DFT results

Pt$_2$AlSi in P2$_1$/m, no. 11 was studied in GGA-PBEsol, where its average distance from the Al site to its 8 nearest neighbors equals 2.629 Å.